Computed values

## Na2YBiO4 (P2/m)
r2SCAN results
remark: without LO-TO splitting
highest zone-center phonon: 481 cm⁻¹

## Hg3Zn4S7 (I-4m2)
PET-OMAD-S (machine-learned potential) results
remark: without LO-TO splitting
highest zone-center phonon: 309 cm⁻¹

## WRuCu2 (I-4m2)
PBEsol results
density of states within about 0.2 eV of the Fermi level: 0.463 states/eV per atom
mean Fermi velocity: 3.196 10⁵ m/s
shear modulus (Hill average): 68.21 GPa
Young's modulus (Hill average): 188.2 GPa
elastic constant C11: 289.1 GPa
elastic constant C12: 263.6 GPa

## Ni-Sn compound Ni2Sn3 (P63/mmc)
HSE06 results
density of states within about 0.2 eV of the Fermi level: 0.258 states/eV per atom